DFT results

DFT-LDA run on CoSn2 [I4/mcm], niobium-for-tin substitution (Nb_{Sn}), 25% Nb finished: density of states within about 0.4 eV of the Fermi level = 0.742 states/eV per atom
BEEF-vdW run on Mg4IrRh3 [R-3m] (remark: doubtful: it includes the strain energy of another functional's geometry) finished: formation energy = -0.43 eV per atom
HSE run on Pb4Sn2S2Te3Se [Cm] finished: calculated band gap = 0.81 eV
r²SCAN run on Cs2NaCrF6 [Fm-3m], (110) surface, 12.2 Å film finished: largest spin moment on one atom = 2.558 μB
DFT-LDA run on Y6NiIn2 [P-62m], neutral interstitial yttrium (Y_{i}), 27-atom cell finished: density of states within about 0.4 eV of the Fermi level = 1.244 states/eV per atom
rev-vdW-DF2 run on Al [I4/mmm], substitutional gold impurity (Au_{Al}), 1 in 36 (remark: doubtful: it includes the strain energy of another functional's geometry) finished: substitution energy = -0.58 eV
r²SCAN run on GeSi5 [P2/c], neutral silicon-on-germanium antisite defect (Si_{Ge}), 48-atom cell finished: calculated widest gap near the Fermi level = 0.735 eV, calculated gap between filled and empty levels = 0.735 eV
HSE run on GaAl2As3 [P63mc] finished: calculated widest gap near the Fermi level = 1.885 eV, calculated gap between filled and empty levels = 1.885 eV
HSE run on PdFeCl4 [I-4], neutral Cl vacancy, 24-atom cell (remark: doubtful: the result may owe much to the strain of another method's geometry) finished: calculated widest gap near the Fermi level = 0.984 eV, calculated gap between filled and empty levels = 0.984 eV
r²SCAN run on Cu3In [I4/mmm], (100) surface, 7.6 Å film finished: mean distance to the nearest neighbour = 2.577 Å, distance between the film's outermost nuclei = 6.263 Å, shortest distance between two atoms = 2.504 Å
HSE run on MgRhCoSi [F-43m] (remark: doubtful: it includes the strain energy of another functional's geometry) finished: formation energy = -0.53 eV per atom
r2SCAN+rVV10 run on Cr3GaHfSe8 [R3m], neutral selenium vacancy defect (Vac_{Se}) (next to 3 Cr), 26-atom cell, from the pure elements (remark: doubtful: it includes the strain energy of another functional's geometry) finished: formation energy = 2.57 eV
MACE-MPA-0 (machine-learned potential) run on GdMnSi [P4/nmm] finished: volume = 18.9 Å³ per atom
optB86b-vdW run on Bi3S4 [R-3m] finished: density of states within about 0.2 eV of the Fermi level = 0.336 states/eV per atom
HSE03 run on Ti4C2SSe [P-6m2], Cl substituting for S, 1 in 4 finished: density of states within about 0.4 eV of the Fermi level = 0.293 states/eV per atom
r²SCAN run on CaRhP [I41md], (100) surface, 8.2 Å film finished: density of states within about 0.2 eV of the Fermi level = 0.482 states/eV per atom
HSE run on Al3PAs2 [C2], (100) surface, 17.8 Å film finished: electron affinity = 4.27 eV
PBEsol+SOC run on FeRhPd [P4/nmm], (110) surface, 3.8 Å film (remark: doubtful) finished: density of states within about 0.2 eV of the Fermi level = 1.545 states/eV per atom
SCAN+rVV10 run on YGe [C2/c], neutral interstitial carbon atom (C_{i}), 32-atom cell finished: density of states within about 0.4 eV of the Fermi level = 0.526 states/eV per atom
GAM run on TlMnAsI6 [P312], (11-20) surface, 14.6 Å film finished: electron affinity = 4.04 eV
HSEsol run on B20 PdGa, (001) surface, 14.6 Å film finished: density of states within about 0.2 eV of the Fermi level = 0.219 states/eV per atom
rVV10 run on RuI3 [P-31m], neutral I-on-Ru antisite, 24-atom cell, I-rich (remark: doubtful: the reference from which the result counts may be unsound) finished: formation energy = -0.57 eV
GGA-PBEsol run on CsRbPdSe2 [Imm2], (100) surface, 7.6 Å film finished: surface energy = 0.59 J/m²
HSE run on Ba5P4 [Cmce], (001) surface, 8.3 Å film finished: calculated band gap = 1.29 eV